Computed values

- a bilayer of GaSe-type Ga2SSe (Se-Ga-Ga-S from the bottom) on GaS in AbbA AbbA stacking, sites lettered from the bottom, anions in capitals, strained to a common lattice: HSE06-D3(BJ) on r²SCAN+rVV10 geometries (remark: not checked against measurements; sensitive to the layer spacing, which this method didn't relax) energy relative to AbbA BccB stacking 92.30 meV per unit cell
- bilayer of GaSe-type GaInSe2 (Se-Ga-In-Se from the bottom) midway between AbbA BccB and AbbA CaaC stacking, sites lettered from the bottom, anions in capitals: rev-vdW-DF2 (remark: not checked against measurements; sensitive to the choice of valence shells) energy relative to AbbA BccB stacking 18.90 meV per unit cell, interlayer spacing between the facing atomic planes 3.237 Å
- bilayer of GaSe-type In2SeTe (Se-In-In-Te from the bottom) with its upper layer shifted 1/6 of the cell's long diagonal from AbbA AbbA stacking, sites lettered from the bottom, anions in capitals, AbbA BccB is at 1/3: r²SCAN+rVV10 (remark: not checked against measurements) energy relative to AbbA BccB stacking 61.01 meV per unit cell, interlayer spacing between the facing atomic planes 3.710 Å, electrostatic potential step (vacuum above minus below) 555.8 mV